Computed values

bare TiN(100) slab, bis(N,N'-diisopropylacetamidinato)cobalt adsorbed, 1.78 nm² of surface per supercell | r²SCAN+rVV10 (remark: not checked against measurements; the adsorbed molecule has a nearly broken bond) | adsorption energy for molecular (undissociated) adsorption, negative if favorable: -2.99 eV
methylated a-SiO<sub>2</sub> (SiOCH model) with 2.8 Si-CH<sub>3</sub> and 1.4 OH per nm², bis(ethylcyclopentadienyl)ruthenium adsorbed on a full inhibitor layer of (3-aminopropyl)triethoxysilane (bound by APTES + H* → SiC7H18NO2* + C2H6O; 0.7 per nm²), 1.45 nm² of surface per supercell | ωB97M-V//r²SCAN+rVV10 (remark: not checked against measurements; one patch of a glass that a learned potential made; the slab may have a lower form) | adsorption energy for molecular (undissociated) adsorption, negative if favorable: -0.94 eV